Simulation summary

Fe4CoAl2(0001) (R-3m, no. 166), 11.5 Å thick layer
functional: PBEsol
nearest-neighbor distance averaged over all atoms: 2.371 Å
z_max − z_min of the slab's atomic positions: 10.42 Å
shortest interatomic distance: 2.319 Å

FeCo5Pd2(11-20) (P3m1, no. 156), 5.1 Å thick layer
functional: PBEsol
nearest-neighbor distance averaged over all atoms: 2.382 Å
z_max − z_min of the slab's atomic positions: 4.299 Å
shortest interatomic distance: 2.311 Å

ordered InAs0.2Sb0.8(11-20) (R-3m, no. 166), 6.3 Å thick layer
functional: PBEsol
nearest-neighbor distance averaged over all atoms: 2.916 Å
z_max − z_min of the slab's atomic positions: 5.655 Å
shortest interatomic distance: 2.697 Å

AgCu2(110) (I4/mmm, no. 139), 5.7 Å thick layer
functional: r2SCAN
nearest-neighbor distance averaged over all atoms: 2.512 Å
z_max − z_min of the slab's atomic positions: 4.130 Å
shortest interatomic distance: 2.419 Å

Hf4MoPd(110) (P4/mmm, no. 123), 4.7 Å thick layer
functional: r2SCAN
nearest-neighbor distance averaged over all atoms: 2.673 Å
z_max − z_min of the slab's atomic positions: 2.239 Å
shortest interatomic distance: 2.661 Å

CoNiAs (P-62m), (10-10) surface, 5.2 Å film
functional: r2SCAN
nearest-neighbor distance averaged over all atoms: 2.300 Å
z_max − z_min of the slab's atomic positions: 3.652 Å
shortest interatomic distance: 2.285 Å

V2AlN(11-20) (P6_3/mmc, no. 194), 5.7 Å thick layer
functional: r2SCAN
nearest-neighbor distance averaged over all atoms: 2.101 Å
z_max − z_min of the slab's atomic positions: 4.509 Å
shortest interatomic distance: 1.854 Å

VSnO4(100) (I4_1md, no. 109), 9.8 Å thick layer
functional: r2SCAN
nearest-neighbor distance averaged over all atoms: 1.892 Å
z_max − z_min of the slab's atomic positions: 9.204 Å
shortest interatomic distance: 1.670 Å

Ti3Nb2Ru5(110) (P4/mmm, no. 123), 8.7 Å thick layer
functional: r2SCAN
nearest-neighbor distance averaged over all atoms: 2.600 Å
z_max − z_min of the slab's atomic positions: 6.858 Å
shortest interatomic distance: 2.494 Å

Cr3Fe3GeAs2 (P-62m), (10-10) surface, 15.3 Å film
functional: PBEsol
nearest-neighbor distance averaged over all atoms: 2.344 Å
z_max − z_min of the slab's atomic positions: 14.07 Å
shortest interatomic distance: 2.254 Å

CaGeO3 perovskite (Pnma), (001) surface, 10.5 Å film
functional: PBEsol
nearest-neighbor distance averaged over all atoms: 1.949 Å
z_max − z_min of the slab's atomic positions: 9.836 Å
shortest interatomic distance: 1.761 Å

Li2BaAs2 (I4/mmm), (100) surface, 6.7 Å film
functional: HSE06
nearest-neighbor distance averaged over all atoms: 2.639 Å
z_max − z_min of the slab's atomic positions: 6.145 Å
shortest interatomic distance: 2.431 Å

Ir2Rh(101) (I4/mmm, no. 139), 10.5 Å thick layer
functional: r2SCAN
nearest-neighbor distance averaged over all atoms: 2.628 Å
z_max − z_min of the slab's atomic positions: 9.381 Å
shortest interatomic distance: 2.588 Å

K2SCl6(001) (C2/m, no. 12), 11.1 Å thick layer
functional: r2SCAN
nearest-neighbor distance averaged over all atoms: 2.544 Å
z_max − z_min of the slab's atomic positions: 8.342 Å
shortest interatomic distance: 2.302 Å

CuAlSSe (Cc), (010) surface, 3.8 Å film
functional: HSE06
nearest-neighbor distance averaged over all atoms: 2.235 Å
z_max − z_min of the slab's atomic positions: 2.583 Å
shortest interatomic distance: 2.184 Å

ScHf2Zr4(11-20) (R-3m, no. 166), 6.4 Å thick layer
functional: r2SCAN
nearest-neighbor distance averaged over all atoms: 3.029 Å
z_max − z_min of the slab's atomic positions: 4.877 Å
shortest interatomic distance: 2.970 Å

Y3AgAl3Ge2 (P-62m), (10-10) surface, 12.1 Å film
functional: r2SCAN
nearest-neighbor distance averaged over all atoms: 2.755 Å
z_max − z_min of the slab's atomic positions: 10.96 Å
shortest interatomic distance: 2.641 Å

Ruddlesden-Popper Sr3Fe2O6(101), 11.2 Å thick layer
functional: r2SCAN
remark: not the ground state
nearest-neighbor distance averaged over all atoms: 2.078 Å
z_max − z_min of the slab's atomic positions: 11.02 Å
shortest interatomic distance: 1.838 Å

Nb4VGe3(101) (I4/mcm, no. 140), 11.2 Å thick layer
functional: r2SCAN
nearest-neighbor distance averaged over all atoms: 2.601 Å
z_max − z_min of the slab's atomic positions: 9.747 Å
shortest interatomic distance: 2.429 Å

FrLuSe2, (11-20)-oriented film, approximately 8 Å thick, indexed in the ordered unit cell, with Cs on the outermost Fr sites
functional: PBEsol
nearest-neighbor distance averaged over all atoms: 2.918 Å
distance between the outermost atomic planes: 7.026 Å
substituent–host nearest-neighbor distance in the film: 3.833 Å

CsRbPdS2 (Imm2), (010) surface, 11.0 Å film
functional: HSE06
nearest-neighbor distance averaged over all atoms: 2.749 Å
z_max − z_min of the slab's atomic positions: 10.19 Å
shortest interatomic distance: 2.387 Å

In2Sb4Se4Te5 (Cm), sheet, 1 layer
functional: r2SCAN+D3(BJ)
nearest-neighbor distance averaged over all atoms: 2.849 Å
distance between the outermost atomic planes: 7.171 Å
lattice constant a: 4.133 Å
b lattice parameter: 21.70 Å

ordered Sr0.5Ca0.5NbO3(100) (I-42m, no. 121), 8.4 Å thick layer
functional: r2SCAN
nearest-neighbor distance averaged over all atoms: 2.066 Å
z_max − z_min of the slab's atomic positions: 7.416 Å
shortest interatomic distance: 1.878 Å

YNi2Zn4(001) (P4_2/mnm, no. 136), 10.1 Å thick layer
functional: r2SCAN
nearest-neighbor distance averaged over all atoms: 2.496 Å
z_max − z_min of the slab's atomic positions: 8.080 Å
shortest interatomic distance: 2.425 Å

Cr4Al, (110)-oriented film, thickness ≈ 9 Å, indexed as {310} in the underlying cubic cell, V substituted for the outermost Cr
functional: PBEsol
nearest-neighbor distance averaged over all atoms: 2.362 Å
distance between the outermost atomic planes: 8.316 Å
substituent–host nearest-neighbor distance in the film: 2.215 Å

LaScC(010) (Pmmn, no. 59), 13.7 Å thick layer
functional: r2SCAN
nearest-neighbor distance averaged over all atoms: 2.353 Å
z_max − z_min of the slab's atomic positions: 11.79 Å
shortest interatomic distance: 2.183 Å

Ti2CSb(10-10) (P6_3/mmc, no. 194), 13.9 Å thick layer
functional: r2SCAN
nearest-neighbor distance averaged over all atoms: 2.293 Å
z_max − z_min of the slab's atomic positions: 13.30 Å
shortest interatomic distance: 2.023 Å

BaAuSn (Imm2), (100) surface, 7.4 Å film
functional: r2SCAN
nearest-neighbor distance averaged over all atoms: 3.035 Å
z_max − z_min of the slab's atomic positions: 5.441 Å
shortest interatomic distance: 2.845 Å

BaAu2GaSi(100) (P4/nmm, no. 129), 9.1 Å thick layer
functional: r2SCAN
nearest-neighbor distance averaged over all atoms: 2.722 Å
z_max − z_min of the slab's atomic positions: 7.120 Å
shortest interatomic distance: 2.462 Å

MgCd4O5 (I4/m), (001) surface, 6.9 Å film
functional: HSE06
nearest-neighbor distance averaged over all atoms: 2.213 Å
z_max − z_min of the slab's atomic positions: 4.634 Å
shortest interatomic distance: 2.112 Å

MgTaPt2(110) (P4/mmm, no. 123), 6.1 Å thick layer
functional: r2SCAN
nearest-neighbor distance averaged over all atoms: 2.750 Å
z_max − z_min of the slab's atomic positions: 4.665 Å
shortest interatomic distance: 2.702 Å

WCrO4(010) (Cmmm, no. 65), 10.0 Å thick layer
functional: r2SCAN
remark: not the ground state
nearest-neighbor distance averaged over all atoms: 1.928 Å
z_max − z_min of the slab's atomic positions: 9.337 Å
shortest interatomic distance: 1.892 Å